At the DFT (PBEsol) level, a (11-20) slab of aluminum oxide [R-3] (d<sub>slab</sub> = 9.6 Å) shows an ionization potential (IP) of 7.3 eV.

At the r2SCAN+rVV10 level, a sheet of PbO [P4/nmm] (3 layers) shows an ionization potential (IP) of 4.4 eV.

According to PBE+D3(BJ), an atomically thin sheet of InBiSe<sub>3</sub> [P2<sub>1</sub>/m] (1L nanosheet) has an ionization potential (IP) of 5.7 eV.

At the rev-vdW-DF2 level, an atomically thin sheet of Ge<sub>2</sub>NBr [Pmn2<sub>1</sub>] (2L) shows an ionization potential (IP) of 5.5 eV.

At the HSE06@PBE level, an atomically thin sheet of orpiment (arsenic(III) sulfide) [P2<sub>1</sub>/c] (1L nanosheet) shows an ionization potential (IP) of 6.5 eV.

According to DFT (PBEsol), a (010) slab of Si<sub>2</sub>GeN<sub>4</sub> [P2<sub>1</sub>/m] (d<sub>slab</sub> = 4.5 Å) has an ionization potential (IP) of 6.1 eV.

According to SCAN, a (110) slab of gallium antimonide (d<sub>slab</sub> = 11.0 Å) has an ionization potential (IP) of 4.6 eV. In the lab, it shows an ionisation energy of 4.76 eV (single crystal, (110) face, photoelectric threshold).

At the DFT (PBEsol) level, a (001) slab of Al<sub>4</sub>GeO<sub>8</sub> [C2/m] (d<sub>slab</sub> = 22.9 Å) shows an ionization potential (IP) of 6.7 eV.

According to DFT (r2SCAN), a (110) slab of orthorhombic tridymite (silicon dioxide) [C222<sub>1</sub>] (d<sub>slab</sub> = 4.4 Å) has an ionization potential (IP) of 8.8 eV. In experiments on SiO2 (amorphous), the ionisation energy is 9.4 eV.

According to DFT (PBEsol), a (100) slab of ZnCdMgO<sub>3</sub> [Imm2] (d<sub>slab</sub> = 5.0 Å) has an ionization potential (IP) of 5.4 eV.

According to HSE06@PBE, a (11-20) slab of WZ gallium(III) arsenide (d<sub>slab</sub> = 10.1 Å) has an ionization potential (IP) of 5.5 eV. In experiments on GaAs (F-43m), the ionisation energy is 5.5 eV (photoemission threshold).

At the DFT (PBE) level, the (010) surface of LaTaO4 [Cmc21] (15.0 Å film) shows an ionization potential (IP) of 6.1 eV.

At the DFT (LDA) level, a (11-20) slab of Pt<sub>2</sub>Ti<sub>2</sub>GeSi [R3m] (d<sub>slab</sub> = 8.3 Å) shows an ionization potential (IP) of 4.5 eV.

According to DFT (LDA), the neutral S vacancy (site 3 of 3) in a sheet of ordered Sn<sub>0.75</sub>Si<sub>0.25</sub>S<sub>2</sub> (24-atom supercell) (remark: doubtful) has an ionization potential (IP) of 6.0 eV.

At the HSE06@PBE level, an atomically thin sheet of lead oxalate [P-1] (1L nanosheet) shows an ionization potential (IP) of 7.0 eV.

According to DFT (PBEsol), a (11-20) slab of InAuTe<sub>2</sub> [P3m1] (d<sub>slab</sub> = 9.1 Å) has an ionization potential (IP) of 5.1 eV.